Computed values

Calculations on interstitial Zn in 4H-SiC [P63mc] (4H polytype, neutral) with r2SCAN yield a Zn self-force constant along the softest principal axis of 4.9 eV/Å², an on-site IFC of Zn (intermediate axis) of 15.2 eV/Å² and an on-site IFC of Zn (stiffest axis) of 36.0 eV/Å².